1. Ru (P63/mmc, no. 194), solute element Al at the (0001)-oriented free surface, unreconstructed, with the B step (close-packed, with a triangular microfacet), on the vicinal (01-19) surface with terraces 10.5 Å wide on average, between A and B steps in turn, one Al per 8.1 Å of step, with Al in place of a top-layer Ru atom at the step's foot: DFT (PBEsol) height h above the ideal (unrelaxed) step edge -2.05 Å, lateral offset from the unrelaxed step edge toward the lower terrace 0.87 Å, shortest Al-Ru interatomic distance 2.57 Å